First-principles data

Task: estimate the ωB97X-D3(BJ) result for gaseous MoF5(hmds)⁺ (doublet, cation of: (bis(trimethylsilyl)amido)pentafluoromolybdenum) (remark: the ion is at best metastable).
Answer: Mo–F distance (center to ligand) 1.802 Å, Mo-N internuclear distance 2.078 Å, smallest F–Mo–F bond angle 89 deg, largest fluorine–molybdenum–fluorine bond angle 174 deg, smallest F–Mo–N valence angle 86 deg and largest angle subtended at Mo by F and N 180 deg

Q: What does ωB97X-D3(BJ) give for the reaction of Mo(NH2)2F4 with NH3 to form Mo(NH2)3F3 and HF in the gas phase?
A: The d(Mo-F) for the reacting bond of reactant 1 is 1.87 Å, the Mayer bond order of the reacting Mo-F bond in the first reactant is 0.85, the Hirshfeld atomic charge on molybdenum in reactant 1 is 1.01 e, the bond distance d(H–N) (reactant 2, reacting bond) is 1.01 Å and the Mayer bond index for the H-N bond that reacts in the second reactant is 1.00.

Task: estimate the ωB97X-D3(BJ) result for the exit-channel complex of the gas-phase MoH(O)2F + SiH4 → MoH2(O)2 + SiH3F ligand exchange (singlet state).
Answer: r_Mo–F (bond cleaved in the reaction) 2.42 Å, molybdenum-fluorine bond order from Mayer analysis for the bond that the reaction breaks 0.14, r_Si–H (bond cleaved in the reaction) 2.82 Å, silicon-hydrogen bond order from Mayer analysis for the bond that the reaction breaks 0.00, distance between the Mo and H atoms that become bonded in the reaction 1.72 Å and Mayer bond order of the Mo–H bond formed in the reaction 0.92